Calculated properties

crystal  space group  theory  result
OsClBr3  Cc  mBEEF  calculated energy gap between occupied and unoccupied states 0.064 eV
Cs2KNa3I6  Cm  MACE-MPA-0 (machine-learned potential)  isotropic shear modulus μ (Hill approximation) 5.38 GPa; polycrystalline Young's modulus (Hill) 13.92 GPa; ω_max(Γ) of the simulation cell 143.9 cm⁻¹; ΔE_mix vs. P-3m1 CsK2I3 and P-3m1 CsNa2I3 5.260 meV atom⁻¹; ν_VRH 0.293; polycrystalline longitudinal sound velocity 2.272 km s⁻¹